Computed values

When the (001) surface of Cs2RbFe(CN)6 [P2_1/c, monoclinic] (terminated by N (out of CsN) over Cs (out of CsN) and C, from the bulk band edges) is calculated with DFT-r2SCAN, the electron affinity (EA) is 4.76 eV.